Simulation summary

cubic Cs₃CoF₆ (Fm-3m) by AM05 (remark: not the ground state) => largest local magnetic moment (spin contribution) 3.088 μB